Simulation summary

compound  symmetry  theory  mean interband ε″ (800–2500 nm)
Ba3Al2SnSi  Imm2  DFT (r2SCAN)  9.6
HfCoIr  Imma  DFT (r2SCAN)  45
HfPd3  R-3m  DFT (r2SCAN)  15
Y5NbN6  C2/m  DFT (r2SCAN)  5.4